| Formula | Symmetry | System | Functional | Remark | Principal component of A(¹⁷⁷Hf) with the smallest absolute value [MHz] | Principal component of A(¹⁷⁷Hf) with the second-largest magnitude [MHz] | Principal component of A(¹⁷⁷Hf) with the largest absolute value [MHz] |
|---|---|---|---|---|---|---|---|
| HfO2 | #29 | Ta_Hf–Sc_Hf complex, charge -1, spin 1/2, about C1 symmetry, nucleus: Hf with 7 O at 2.01 to 2.25 Å, 3.9 Å from the atom with the most spin | HSE06 | hardly checked against measurements for such a metal; the electron may be partly the host's own; the isotropic part lacks core polarization | 7.01 | 7.10 | 8.65 |
| HfZrO4 | Pc | La on Hf's site next to Si on Hf's site, polar orthorhombic phase, Hf and Zr in alternate (001) planes, charge 0, spin 1/2, about C1 symmetry, nucleus: Hf with 7 O at 2.07 to 2.20 Å, 2.14 Å from the atom with the most spin | HSE06 | a lower, rearranged state exists; the isotropic part lacks core polarization | -13.5 | -14.0 | -15.3 |
| wurtzite AlN | P63mc | Hf on Al's site next to Li on Al's site, charge 0, spin 1/2, about C1 symmetry, nucleus: Hf with 5 N at 1.97 to 2.81 Å, part of the defect, 4.45 Å from the atom with the most spin | HSE06 | the isotropic part lacks core polarization | 0.33 | -0.70 | -0.87 |
| alpha-quartz SiO2 | - | Zr_Si–Hf_Si complex, charge -1, spin 1/2, about C1 symmetry, nucleus: Hf with 4 O at 1.92 to 1.95 Å, part of the defect, 3.06 Å from the atom with the most spin | HSE06 | hardly checked against measurements for such a metal; a lower, rearranged state exists; the isotropic part lacks core polarization | 114 | 121 | 160 |
| alpha-Al2O3 | #167 | Zr_Al–Hf_Al complex, charge -1, spin 1/2, about C1 symmetry, nucleus: Hf with 6 O at 2.06 to 2.21 Å, part of the defect, 2.56 Å from the atom with the most spin | HSE06 | hardly checked against measurements for such a metal; the orbital term is left out, and may be large; the isotropic part lacks core polarization | -5.37 | 12.0 | 22.1 |